First-principles data

PBEsol run on rhombohedral SrSc₂B₂O₇ (space group R32, no. 155) (remark: doubtful) finished: orientationally averaged effective hole mass (harmonic average) = 4.729 m0
PBE run on trigonal TaNbCN (space group P3m1, no. 156) (remark: doubtful: it includes the strain energy of another functional's geometry) finished: enthalpy of formation = -0.4 eV atom⁻¹
PBE run on TiSiO4 (space group P2), +3% biaxial strain in the (010) plane, other dimensions held finished: ⟨σ∥⟩ (tension positive) = 4.907 GPa
PBE+D3(BJ) run on monoclinic CuInBr₄ (space group C2/m, no. 12), at the lattice parameters of CuGaBr₄ (remark: doubtful) finished: orientationally averaged effective hole mass (harmonic average) = 1.592 m0
PBE+D3(BJ) run on monoclinic ordered W₀.₇₅Mo₀.₂₅Se₁.₅Te₀.₅ (space group Pm, no. 6), (001) plane strained biaxially by -1.6% finished: strain energy = 7.350 meV/atom, ⟨σ∥⟩ (tension positive) = -3.516 GPa
revTPSS run on orthorhombic calcium digermanide (space group Cmmm, no. 65) (remark: doubtful) finished: mean Fermi velocity ⟨vF⟩ = 7.716 10⁵ m/s
PBEsol run on cubic Ba₃PbO (space group Pm-3m, no. 221), at the lattice parameters of Sr₃PbO finished: mean NN distance = 2.774 angstrom, average distance from the Ba site to its 2 nearest neighbors = 2.562 angstrom
PBE run on tetragonal lithium indate (space group P4/nmm, no. 129) finished: average electron effective mass = 0.43 m0
PBE run on rhombohedral Mn₃RuGe₄ (space group R3, no. 146), P = 4 GPa finished: unit-cell edge length a = 6.747 angstrom, unit-cell parameter c = 8.255 angstrom, density ρ = 8.517 g/cm3, mean NN distance = 2.435 angstrom, average distance from the Ru site to its 13 nearest neighbors = 2.745 angstrom
PBE+D3(BJ) run on tetragonal PbSnO₂ (space group P4mm, no. 99) finished: orientationally averaged effective hole mass (harmonic average) = 1.996 m0
GFN1-xTB (tight binding) run on trigonal SnGeSi (space group P-3m1, no. 164), -0.75% axial strain in the [11-20] direction finished: volume per atom = 26 Å^3/atom
WC run on rhombohedral ordered Si₀.₅Ge₀.₂₅Sn₀.₂₅ (space group R3m, no. 160) finished: volume per atom = 24 Å^3/atom
LDA (VWN) run on hexagonal TiCu (space group P-6m2, no. 187) finished: computed bandgap energy = 0.0 eV
r2SCAN run on aragonite-type neodymium borate, P = 3 GPa finished: largest local magnetic moment (spin contribution) = 2.908 μ_B
PBEsol run on Fe2PtNi9 (space group P4/mmm) finished: enthalpy of formation = -0.1 eV atom⁻¹
r2SCAN run on ZnSe (space group P63mc), on the lattice of ZnS finished: mean NN distance = 2.333 angstrom, average distance from the Se site to its 4 nearest neighbors = 2.335 angstrom
PET-MAD-S 1.6+D3(BJ) (machine-learned potential) run on trigonal ordered In₀.₂₅Ga₀.₅Al₀.₂₅Se (space group P3m1, no. 156) finished: compression modulus = 34 GPa
PBEsol run on tetragonal MnFeAs (space group P4/nmm, no. 129) finished: magnetic moment = 0.0 Bohr magnetons per atom
PBE+D3 run on hexagonal zinc monoxide (space group P6₃mc, no. 186) finished: volume per atom = 12 Å^3/atom
WC run on trigonal PbZnSeTe (space group P3m1, no. 156) finished: orientationally averaged effective hole mass (harmonic average) = 0.451 m0, second-order elastic constant C11 = 47.65 GPa, second-order elastic constant C12 = 27.06 GPa, second-order elastic constant C13 = 30.65 GPa, second-order elastic constant C33 = 61.50 GPa
MACE-MPA-0 (machine-learned potential) run on cubic ordered Sr₀.₅Ca₀.₅HfO₃ (space group Fm-3m, no. 225) finished: volume per atom = 14 Å^3/atom
PBE run on hexagonal-diamond germanium, +1.5% biaxial strain in (0001), no Poisson relaxation finished: computed bandgap energy = 0.0 eV
GFN1-xTB (tight binding) run on CuPt-ordered In2PAs (space group R3m) finished: lowest ω_opt(Γ) (< 0 if imaginary) = 28.69 cm-1
PBEsol run on monoclinic rubidium hydrogen sulphate (space group P2₁/c, no. 14) finished: average electron effective mass = 0.52 m0